{"compound": "Te2Se3Br", "space_group": "P-1", "system": "(01-1) facet", "method": "r2SCAN+rVV10", "γ_surf [J/m^2]": 0.13}